* methyl-functionalized amorphous SiO₂ (model of SiOCH) with 2.8 Si-CH₃/nm² and 1.4 OH/nm², reaction O-H* + RuCpEt(CO)2 → O-Ru(C5H5)(CO)2* + C2H6 (RuCpEt(CO)2 = dicarbonyl(cyclopentadienyl)(ethyl)ruthenium) at a full inhibitor layer of (dimethylamino)trimethylsilane (bound by SiMe3(NMe2) + H* → SiC3H9* + C2H7N; 0.7 per nm²), A = 1.45 nm² per cell: r2SCAN+rVV10 (remark: an unconfirmed saddle; one patch of a glass that a learned potential made; the slab may have a lower form) length of the reacting H–C bond in the transition-state structure 1.25 Å, length of the reacting Ru–O bond in the transition-state structure 3.66 Å, length of the reacting O–H bond in the transition-state structure 1.61 Å, length of the reacting Ru–C bond in the transition-state structure 2.39 Å